| Crystal | System | Theory | Number of surviving Hf vacancies | Number of surviving O vacancies | Residual misplaced atom count (interstitial, shifted or anti-site) | Like-atom replacement count | Final PKA displacement [angstrom] |
|---|---|---|---|---|---|---|---|
| hafnium oxide | O PKA, baddeleyite-type monoclinic phase with a < b < c and β = 99°, 192-atom cell, T = 0 K, one run, primary knock-on atom bonded to 3 Hf, launched with 24.8 eV at ~3° off [001] and 69° from head-on with a bonded neighbour, aimed to miss the O atom 2.6 Å ahead by 1.0 Å | r2SCAN molecular dynamics | 0.00 | 1 | 2 | 1 | 4.7 |